Si, H–Fe defect pair (H<sub>i</sub>–Fe<sub>i</sub>), charge 0, spin 3/2, about Cs symmetry, nucleus: Si with 4 Si at 2.36 to 2.39 Å, 2.94 Å from the atom with the most spin by PBEsol on HSE06 geometries → net spin on the atom (in its Voronoi cell) 0.004 electrons
monoclinic HfO<sub>2</sub>, O-site vacancy, charge +1, spin 1/2, on the O site with 3 Hf at a mean 2.08 Å, about C1 symmetry, nucleus: Hf with 7 O at 2.04 to 2.24 Å, 6.25 Å from the atom with the most spin by r²SCAN on HSE06 geometries → net spin on the atom (in its Voronoi cell) 0.004 electrons
4H-SiC, interstitial C, 4H polytype, charge -1, spin 1/2, about Cs symmetry, nucleus: Si with 4 C at 1.78 to 1.90 Å, 1.78 Å from the atom with the most spin, the higher in isotropic coupling's size of 2 such by PBEsol on HSE06 geometries → net spin on the atom (in its Voronoi cell) 0.020 electrons